Simulation summary

Formula; Symmetry; Theory; Electron density of states mass [m_e]; Effective density of conduction states at 300 K [per cm³]; Distance to the next conduction band [eV]; Hole mass [m_e]; Hole density of states mass [m_e]; Effective density of valence states at 300 K [per cm³]
Ac2H2SSe; No. 164; r²SCAN; 0.39; 6.1e+18; 0.73; 1.6; 2.7; 1.1e+20